Computed values

Ti3AlNaO8 [No. 8] was studied in r2SCAN meta-GGA, where its LTC in the direction of easiest heat flow at 300 K from the phonon Boltzmann equation at the r2SCAN level equals 6.30 W/(m·K).